Computed values

AuN₂Te (P-1) was studied in optB88-vdW, where its bulk modulus equals 11 GPa.

Within PET-OMat-S (machine-learned potential), BaH₃In₃Sn₃Sr₂ (R3) is found to have a bulk modulus of 35 GPa.